Calculated properties

formula & symmetry & system & theory & result \\
\hline
IrF4 & Fdd2 & - & r2SCAN & theoretical band gap 0.36 eV \\
η-MgZn2 & P63/mmc & (10-11) surface, ending in half a plane of Zn over 2 Zn & r2SCAN & vertical relaxation of surface zinc (negative towards the centre of the slab) -0.17 Å \\
BiNi₂Te₂ & R3̄m & - & r²SCAN+rVV10 & mean atomic volume 21.9 Å3/atom \\
AgCu₂PS₄ & Pmn2₁ & V(Ag), in the growth that favours it most & r²SCAN with HSE06 band edges & E_form (EF at midgap) -0.60 eV \\